We ran DFT-r2SCAN on a Ga atom (neighbours O at 1.81, 1.88, 1.90 and 2.25 Å; H at 1.66 Å; nearest metal Zn at 2.75 Å; 1.66 Å from the defect) at an O vacancy holding one H (charge -1; as H on metal; the missing O was bonded to 2 Ga and 1 Zn; nearest metals Zn at 1.7 Å, Ga at 1.9 Å, Zn at 2.5 Å, Zn at 3.0 Å and Ga at 3.1 Å) in amorphous Ga-Zn mixed oxide with a molar Ga-to-Zn ratio of 1:1 (remark: not checked against measurements; a learned potential made the glass; metals trap two of the electrons; includes a lasting rearrangement of the glass; without the cell's charged background, about 0.2 eV higher per unit of positive charge; with the core hole its sign may differ) and found that its initial-state ΔBE(Ga 1s) vs. the Ga mean in the defect-free film is 0.02 eV and its Ga 1s binding energy shift without final-state effects, relative to the same atom in the absence of the defect is -0.10 eV.
We ran HSE06 on r2SCAN+rVV10 geometries on the polar Pca2₁ phase of ZrO2 with 6.25 cat.% Sr and 12.5 cat.% Ta (stress-free, one quasi-random Zr26Ta4Sr2O64 cell, lowest unconstrained path found for polarization reversal in 32 formula units) (remark: not checked against measurements; its saddle is one of uniform reversal) and found that its barrier height for polarization switching is 21.4 meV per formula unit.
We ran r2SCAN with half a core hole on an O atom (neighbours Ga at 1.83 Å (which has 4 O), Ga at 1.87 Å (4 O), Ga at 1.89 Å (5 O)) in amorphous Ga-Zn mixed oxide with a molar Ga-to-Zn ratio of 5:1 (defect-free, quenched sample 8, 1 eV broadening, energy scale calibrated to ZnO's measured peak) (remark: not checked against measurements; a learned potential made the glass) and found that its absolute height of the 1st of 2 peaks in the oxygen K-edge absorption spectrum is 1.48 Mb and its O K-edge absorption cross section at the 2nd of 2 peaks is 0.44 Mb.
When ZnS in the cubic F-43m structure with 1.56% of the Zn atoms replaced by Al (4.0×10²⁰ cm⁻³) (periodic array of neutral dopants, at the undoped r2SCAN lattice, no spin-orbit coupling) is calculated with TASK on r2SCAN geometries (remark: the same calculation in HSE06 missed its lab check), the Burstein–Moss shift of the undoped host at the same electron concentration in the rigid-band approximation is 0.703 eV, the optical mass for the same number of electrons added to the frozen bands of the undoped host is 0.399 m_0 and the unscreened plasma energy E_p for an equal density of conduction electrons in the frozen band structure of the undoped crystal is 1.17 eV.
We ran PBEsol on r2SCAN+rVV10 geometries on Ce in place of Hf at the 180° domain wall on (100) in polar orthorhombic (Pca21) HfO2 (with the tetragonal pattern reversed and the polar layers in register, charge 0, defect at (0, 0, 0) of the non-polar parent's cell, one defect per 51 Å² of wall, wall moving with oxygen crossing the cation plane) (remark: not checked against measurements) and found that its energy barrier for the DW to step through the point defect, easy direction of motion is 0.013 eV, its harder-direction activation barrier for a domain-wall step across the defect is 0.239 eV, its maximum cumulative energy rise as the domain wall passes the defect, easier direction is 0.356 eV, its ΔE_barrier for the DW to pass the defect, overall, harder direction is 0.396 eV and its pristine-wall migration barrier for the same area of wall is 0.103 eV.
We ran LAK on r2SCAN geometries on an O atom (bonded to 3 In and 1 Ga; 3.34 Å from the defect) at interstitial H (charge -1; as a hydroxyl; nearest metals In at 2.5 Å, In at 2.6 Å, In at 2.8 Å, In at 3.0 Å and In at 3.3 Å) in amorphous In-Ga oxide (In:Ga = 3:1) (remark: such values missed their lab check; a learned potential made the glass; it may ionize in a larger cell; metals trap two of the electrons, and in HSE06 such forms are almost never as stable as charge +1) and found that its ¹⁷O quadrupolar coupling constant C_Q is -2.85 MHz.
When CuZn (Pm-3m) (in tension along [111], other stresses relaxed) is calculated with RPBE (remark: not checked against measurements; in r2SCAN an instability sets in before the peak), the critical engineering strain ε_c at peak tensile stress is 17.5 %.
We ran HSE06 ΔSCF on r2SCAN+rVV10 geometries on a surface O atom (bonded to H and 2 La, and to Zr of the adsorbate; donating an H bond to O; 0.1 Å above the adsorbate-free surface's top heavy atom) beside the adsorbed product of the step O-H* + Zr(NEtMe)4 → O-Zr(NEtMe)3* + HNEtMe on hydroxylated hexagonal La2O3(0001), with 10.0 OH per nm² (coverage 0.83 per nm²) (remark: its lab check passed, but had no case like this; one of several forms of this termination; the surface is metastable, as it has a lower form; the substrate's O line converged slowly; the product may have lower forms; a little less sure, as it converged slowly) and found that its O 1s chemical shift referenced to the substrate's own O 1s line is 2.63 eV.
When a palladium interstitial in tetragonal barium titanate (P4mm) is calculated with r2SCAN with HSE06 band edges (remark: the perfect host is probably unstable at 0 K; a lower state may be missing; a further charge may be stable), the upper limit of the stable charge-state range is 4 e and the lower limit of the stable charge states is 0.00 e.
We ran r2SCAN+rVV10 on InGaZnO4 (amorphous, initially bare) after 2-for-1 substitution of F for O at 3.4 O sites per square nanometer (1.16 nm² cell) (remark: a rebuilt layer, which a real surface needn't reach; one patch of a glass that a learned potential made) and found that its ⟨q_Bader⟩, added F, CN_Zn = 2 is -0.74 e and its ⟨d(F–Zn)⟩ for added F bonded to 2 Zn is 1.931 Å.
When the reaction Si-O + H2S → Si-SH + H-O of one molecule with one Si-O bond in amorphous SiO2 with one OH group to six Si (modelled as Si36O75H6) (at one 1.61 Å bond picked for a low product, with the attacked Si bonded to 4 O, and the leaving O to 2 Si at an angle of 141° to the bond, at the transition state) is calculated with r2SCAN+rVV10 (remark: the glass is a bond-switching model), the imaginary frequency ω_i of the unstable mode in an otherwise rigid glass is 859 1/cm, the d(Si–O) between the attacked and leaving atoms is 1.91 Å, the distance of the molecule's sulfur atom from the attacked silicon atom is 2.35 Å, the d(S_molecule–H_transferred) is 1.53 Å and the d(O_leaving–H_transferred) is 1.31 Å.
We ran PBEsol on HSE06 geometries on a hafnium dopant on a gallium site next to a beryllium dopant on a gallium site in beta-gallium oxide (C2/m) (charge +1, spin 1/2, on the Ga site with 4 O at a mean 1.84 Å and the Ga site with 6 O at a mean 2.00 Å, about C1 symmetry, nucleus: Ga with 6 O at 1.92 to 2.11 Å, 2.11 Å from the atom with the most spin) and found that its ⁶⁹Ga quadrupole coupling constant is 17.5 MHz and its ∫(ρ↑ − ρ↓) dV over the atom's Voronoi cell is -0.006 electrons.
We ran PBEsol on r2SCAN geometries on Hf on W's site in amorphous WSi2 (mean over sites) (remark: not checked against measurements; a learned potential made the glass; only 2 sites gave a value; sites were chosen for an easy hop of the host's atom) and found that its binding energy to a neighboring W vacancy (positive = attractive) is -0.12 eV.
We ran PBEsol ΔSCF on r2SCAN+rVV10 geometries on a C atom (in C3H5O2; bonded to 2 H and 2 C) of reacted EtCOOH (split into C3H5O2 (on Zr) and H (on O)) on clean (-111)-oriented monoclinic ZrO2 surface (coverage 0.75 per nm²) (remark: its lab check passed, but had no case like this; other products may be lower) and found that its C 1s core ionization energy (relative to the vacuum level of the surface with no adsorbate, calibrated using one experimental peak) is 290.35 eV.
When aqueous [Pt(C2H8N2)(OH)(H2O)]⁺ (square planar, singlet, ligand bound by 2 amine N; ligand, in any protonation state: ethylenediamine) is calculated with ωB97M-V/SMD//B3LYP-D4 with no outer waters, the intrinsic atomic orbital (IAO) charge of the Pt atom is 0.79 e, the intrinsic atomic orbital charge on the ethylenediamine ligand is 0.66 e, the IAO charge on the water ligand is 0.19 e, the intrinsic atomic orbital (IAO) charge of the hydroxo ligand is -0.64 e and the net atomic charge of the most positive H from IAO population analysis is 0.448 e.
We ran DFT-HSE06 on a vacancy on the aluminum sublattice next to a zirconium dopant on an aluminum site in aluminum nitride (AlN) (charge 0, spin 1, about Cs symmetry, nucleus: N with 3 Al at 1.87 to 1.89 Å, with the most spin, mean of 2 alike) and found that its p-orbital spin population in the atom's PAW sphere is 0.525 electrons.